Computed values

* O-terminated TiN(111) (1 ML of O on the sites of the next N layer, with H on one third of the O atoms), surface Ti atom (bonded to 3 O, and to N of the adsorbate; 0.6 Å above the adsorbate-free surface's top heavy atom) beside intact adsorbed NH2, adsorbed at a surface density of 1.08 × 10¹⁴ per cm²: r2SCAN ΔSCF on r2SCAN+rVV10 geometries (remark: its lab check passed, but had no case like this; an idealized termination; its calibration, in a metal, may not carry over; at best metastable, as a reacted form is lower; a bond of the surface opens) binding energy of the Ti 2p3/2 photoemission line (zero at the Fermi level, calibrated using one measured line) 455.87 eV
* clean C54-TiSi2(001) slab, surface Ti atom (bonded to 8 Si, and to F of the adsorbate; level with the adsorbate-free surface's top heavy atom; one of 3 alike) beside intact adsorbed hexafluorobutadiene, adsorbed at a surface density of 0.64 × 10¹⁴ per cm²: PBEsol ΔSCF on r2SCAN+rVV10 geometries (remark: its lab check passed, but had no case like this; the thin slab distorts; the surface is metastable, as it has a lower form; its calibration, in a metal, may not carry over; at best metastable, as a reacted form is lower) binding energy of the Ti 2p3/2 photoemission line (zero at the Fermi level, calibrated using one measured line) 453.87 eV